[harmonic transition-state theory on RPBE//rev-vdW-DF2] CH₃CH* + O* → CH₃C* + OH* on Ru(0001): lg(k_f/s⁻¹) at 200 °C, site-normalised, unit coverages = -1.8, lg(k_f/s⁻¹) at 300 °C, site-normalised, unit coverages = 0.9, lg(k_f/s⁻¹) at 400 °C, site-normalised, unit coverages = 2.8, log10 of the reverse rate coefficient in s⁻¹ per surface site at 300 °C, for unit coverages of the reacting species = 0.2
[harmonic transition-state theory on r²SCAN+rVV10//rev-vdW-DF2] CH₃NC* → CH₂NC* + H* on Mo(111) (remark: the same calculation in rev-vdW-DF2 missed its lab check on barriers): 200 °C forward rate constant, log10(k/s⁻¹) = 6.6, 300 °C forward rate constant, log10(k/s⁻¹) = 7.6, 400 °C forward rate constant, log10(k/s⁻¹) = 8.3, log10 of the reverse rate coefficient in s⁻¹ per surface site at 300 °C, for unit coverages of the reacting species = 5.4
[harmonic transition-state theory on r²SCAN+rVV10//rev-vdW-DF2] CH₃NHCCH₂* → CH₂CNHCH₂* + H* on Rh(111) (remark: the same calculation in rev-vdW-DF2 missed its lab check on barriers; the slab's lower magnetic state isn't used): 200 °C forward rate constant, log10(k/s⁻¹) = 7.0, 300 °C forward rate constant, log10(k/s⁻¹) = 8.2, 400 °C forward rate constant, log10(k/s⁻¹) = 9.0, log10 of the reverse rate coefficient in s⁻¹ per surface site at 300 °C, for unit coverages of the reacting species = 5.6